Computed values

According to PET-MAD-S 1.6 (machine-learned potential), D022 TiAl3 (space group I4/mmm) (-0.8% uniaxial strain along [001]) has an energy relative to the unstrained cell of 0.588 meV/atom and a uniaxial stress, positive in tension of -1.499 GPa.